CaIr2In7 [I4/mmm, #139] was studied in DFT-PBEsol (remark: without LO-TO splitting), where its highest-frequency Γ mode without LO–TO splitting equals 210 cm-1. C14H8Te2 [P2_1/c, #14] was studied in HSE06+D3(BJ) (remark: without LO-TO splitting), where its highest-frequency Γ mode without LO–TO splitting equals 3223 cm-1. CoWSb2 [P63/mmc] was studied in DFT-PBEsol (remark: without LO-TO splitting), where its highest-frequency Γ mode without LO–TO splitting equals 245 cm-1. Mn6WFe [Amm2] was studied in PET-OMat-S (machine-learned potential) (remark: without LO-TO splitting), where its highest-frequency Γ mode without LO–TO splitting equals 291 cm-1. Within r2SCAN+D3(BJ), C6H2F4 [P21/c] (at 8 GPa) (remark: without LO-TO splitting) is found to have a highest-frequency Γ mode without LO–TO splitting of 3334 cm-1. Within rVV10, C6H7NO3 [P2_1/m, #11] (under 1.5 GPa pressure) (remark: without LO-TO splitting) is found to have a highest-frequency Γ mode without LO–TO splitting of 3178 cm-1. CoIrSi [P6_3/mmc, #194] was studied in SevenNet-l3i5 (machine-learned potential) (remark: without LO-TO splitting), where its highest-frequency Γ mode without LO–TO splitting equals 369 cm-1. Ti8GaN4 [I4/m] was studied in MACE-MPA-0 (machine-learned potential) (remark: without LO-TO splitting), where its highest-frequency Γ mode without LO–TO splitting equals 586 cm-1. CdPb3S3Se [Pmmm, #47] was studied in PET-MAD-S 1.6 (machine-learned potential) (remark: without LO-TO splitting), where its highest-frequency Γ mode without LO–TO splitting equals 224 cm-1. Ti6PtIn [Pm-3, #200] was studied in DFT-PBEsol (remark: without LO-TO splitting), where its highest-frequency Γ mode without LO–TO splitting equals 309 cm-1. Within DFT-PBEsol, Hg2PoTe [P4/mmm, #123] ([110] axis strained uniaxially by +2%) (remark: without LO-TO splitting) is found to have a highest-frequency Γ mode without LO–TO splitting of 116 cm-1. Y2TaNbPb2 [P-4m2, #115] was studied in DFT-HSE06 (remark: without LO-TO splitting), where its highest-frequency Γ mode without LO–TO splitting equals 206 cm-1. Cd4HgSe5 [I4/mmm, #139] was studied in PET-OMat-S (machine-learned potential) (remark: without LO-TO splitting), where its highest-frequency Γ mode without LO–TO splitting equals 138 cm-1. Within BEEF-vdW, InAl3SbAs3 [Pmm2, #25] (remark: without LO-TO splitting) is found to have a highest-frequency Γ mode without LO–TO splitting of 352 cm-1. Pb2SO [Pmma, #51] was studied in MACE-MPA-0 (machine-learned potential) (remark: without LO-TO splitting), where its highest-frequency Γ mode without LO–TO splitting equals 278 cm-1. NbRh4Al [F-43m, #216] was studied in DFT-PBEsol (remark: without LO-TO splitting), where its highest-frequency Γ mode without LO–TO splitting equals 372 cm-1.